Calculated properties

crystal & method & remark & thermochemical reaction threshold ΔE(0 K) [eV] \\
\hline
gas-phase ion-pair formation e⁻ + SnMe(vinyl) → SnMe⁺ + C2H3⁻ + e⁻ & CCSD(T)//ωB97X-D3(BJ) & not checked against measurements & 8.91 \\